First-principles data

Within r2SCAN on HSE06 geometries, the (H$_{\mathrm{i}}$–Ge$_{\mathrm{Al}}$) defect complex in wurtzite AlN (charge -1, spin 1/2, about Cs symmetry, nucleus: Ge with 1 H at 1.66 Å and 3 N at 2.01 to 2.10 Å, part of the defect and with the most spin) (remark: this charge is never the stable one) is found to have a ⁷³Ge quadrupolar coupling constant of 30.6 MHz and a Voronoi spin population of the atom of 0.297 electrons.

Within DD-PBE0 on HSE06 geometries, the (F$_{\mathrm{O}}$–F$_{\mathrm{O}}$) defect complex in hexagonal GeO$_2$ (charge -1, spin 1/2, about C1 symmetry, nucleus: Ge with 3 O at 1.81 to 1.82 Å and 1 Ge at 2.67 Å, 2.67 Å from the atom with the most spin) (remark: this charge is never the stable one) is found to have a ⁷³Ge quadrupolar coupling constant of 49.7 MHz and a Voronoi spin population of the atom of 0.294 electrons.